Computed values

- Li2CuBr4 [C2/m]: r2SCAN+U AFM–PM transition temperature T_N 14 K, mean-field critical temperature 33 K, paramagnetic Curie temperature θ_p -33 K, spin-wave bandwidth 17 meV, highest magnon speed 14 km s⁻¹
- TiTa5C6 [C2/m]: r²SCAN shortest Ti–C distance 2.20 Å, shortest Ta–C distance 2.21 Å
- ZrNbAg2Ge4 [P4mm]: r²SCAN 4d orbital population per Zr atom (occupied states) 3.2, occupied Zr 4d band centre relative to E_F -2.35 eV, 4d orbital population per Nb atom (occupied states) 4.4, occupied Nb 4d band centre relative to E_F -2.54 eV, 4d orbital population per Ag atom (occupied states) 9.8, occupied Ag 4d band centre relative to E_F -5.33 eV
- Pd2Cu2Au [C2/m]: r²SCAN elastic stiffness C11 220 GPa, elastic stiffness C12 161 GPa, elastic stiffness C13 118 GPa, elastic stiffness C22 212 GPa, elastic stiffness C23 138 GPa, elastic stiffness C33 254 GPa
- U3ScSb5 [P63/mcm]: r2SCAN+rVV10 formation energy from the elements -0.77 eV per atom
- Li2PbI4 [C2/m]: r2SCAN+rVV10 hole band mass in a direction inclined at 9° to [100] 0.61 m_e, hole effective mass along the b axis 0.77 m_e, effective mass of holes at 9° to the ab-plane normal 1.5 m_e
- La2Cu4GaAl [P-3m1]: r²SCAN (remark: metallic, and in good metals electrons carry most of the heat) B/G 4.23, longitudinal sound velocity 3.96 km s⁻¹, shear sound velocity 1.68 km s⁻¹, average sound speed v_avg 1.90 km s⁻¹, T_D 209 K, theoretical minimum κ_L 0.56 W/(m K)
- Co2Ni9Zn [P4/mmm]: r²SCAN elastic stiffness C11 279 GPa, elastic stiffness C12 185 GPa, elastic stiffness C13 164 GPa, elastic stiffness C33 287 GPa, elastic stiffness C44 136 GPa, elastic stiffness C66 152 GPa
- La2NSe [R-3m]: r²SCAN formation energy from the elements -1.88 eV per atom
- LaCuAuSi2 [I-4m2]: r²SCAN 5d orbital population per Au atom (occupied states) 9.5, occupied Au 5d band centre relative to E_F -5.75 eV, 3p orbital population per Si atom (occupied states) 3.1, occupied Si 3p band centre relative to E_F -3.53 eV
- Hf4MnPd [P4/mmm]: r²SCAN Fermi-level density of states 0.88 per eV per atom
- C10H14CdN8O2 [P-1]: r2SCAN+rVV10 4d orbital population per Cd atom (occupied states) 9.9, occupied Cd 4d band centre relative to the VBM -6.23 eV, 2p orbital population per C atom (occupied states) 2.5, occupied C 2p band centre relative to the VBM -4.78 eV, 2p orbital population per O atom (occupied states) 4.7, occupied O 2p band centre relative to the VBM -3.09 eV